Calculations on an inhibitor layer of octylphosphonic acid (bound by OctPO3H2 + OH* → PC8H18O3* + H2O) on non-crystalline SiO$_{2}$ with 4.1 surface OH groups per square nanometer (1.45 nm² cell) with optB88-vdW//r2SCAN+rVV10 (remark: r2SCAN+rVV10 missed its lab check on layers' densities and losses; one patch of a glass that a learned potential made; the slab has a lower form) yield a saturation coverage θ$_{sat}$ (filled until no sites remain or further molecules gain over 0.6 eV less than the first) of 4.1 molecules per nm².
Calculations on an inhibitor layer of pinacolborane (bound by HBpin → BC6H12O2* + ½ H2) on Cu(111) (clean surface) (1.48 nm² cell) with optB88-vdW//r2SCAN+rVV10 (remark: r2SCAN+rVV10 missed its lab check on layers' densities and losses) yield a saturation coverage θ$_{sat}$ (filled until no sites remain or further molecules gain over 0.5 eV less than the first) of 2.7 molecules per nm².
With r2SCAN+rVV10, we obtain for an inhibitor layer of phenol (bound by phenol + OH* → C6H5O* + H2O) on non-crystalline Al$_{2}$O$_{3}$ with 7.2 surface OH groups per square nanometer (1.11 nm² cell) (remark: this method missed its lab check on layers' densities and losses; one patch of a glass that a learned potential made; the slab has a lower form) a saturation coverage θ$_{sat}$ (filled until no sites remain or further molecules gain over 0.7 eV less than the first) of 3.6 molecules per nm².
With optB88-vdW//r2SCAN+rVV10, we obtain for an inhibitor layer of 1,2,4-triazole (bound by triazole + NH2* → C2H2N3* + NH3) on amorphous Si3N4 with 4.3 NH2 and 4.3 NH per nm² (1.16 nm² cell) (remark: r2SCAN+rVV10 missed its lab check on layers' densities and losses; one patch of a glass that a learned potential made; the slab has a lower form; this layer may not form) a saturation coverage θ$_{sat}$ (filled until no sites remain or further molecules gain over 0.6 eV less than the first) of 3.4 molecules per nm².
With r2SCAN+rVV10, we obtain for an inhibitor layer of (dimethylamino)trimethylsilane (bound by SiMe3(NMe2) + F* → C2H6N* + SiC3H9F) on a-HfO$_{2}$ with 6.7 F/nm² (1.19 nm² cell) (remark: this method missed its lab check on layers' densities and losses; another form might fill its gaps; one patch of a glass that a learned potential made; the slab has a lower form; this layer may not form) a saturation coverage θ$_{sat}$ (filled until no sites remain or further molecules gain over 0.8 eV less than the first) of 2.5 molecules per nm².
With rev-vdW-DF2//r2SCAN+rVV10, we obtain for an inhibitor layer of trimethoxy(propyl)silane (bound by Si(nPr)(OMe)3 + H* → SiC5H13O2* + CH4O) on H/O/TiN(111) with a full O layer on the next-layer N sites and an H:O ratio of 1:3, H sitting on O (1.62 nm² cell) (remark: r2SCAN+rVV10 missed its lab check on layers' densities and losses) a saturation coverage θ$_{sat}$ (filled until no sites remain or further molecules gain over 0.5 eV less than the first) of 1.8 molecules per nm².
Calculations on an inhibitor layer of benzaldehyde (bound by benzaldehyde → C7H5O* + ½ H2) on W(110) (clean surface) (1.48 nm² cell) with r2SCAN+rVV10 (remark: this method missed its lab check on layers' densities and losses) yield a saturation coverage θ$_{sat}$ (filled until no sites remain or further molecules gain over 2.0 eV less than the first) of 2.0 molecules per nm².
With RPBE//r2SCAN+rVV10, we obtain for an inhibitor layer of trichloro(propyl)silane (bound by Si(nPr)Cl3 → SiC3H7Cl* + 2 Cl*) on Ru(0001) (clean surface) (1.57 nm² cell) (remark: r2SCAN+rVV10 missed its lab check on layers' densities and losses; the first product reacted further) a saturation coverage θ$_{sat}$ (filled until no sites remain or further molecules gain over 1.0 eV less than the first) of 1.3 molecules per nm².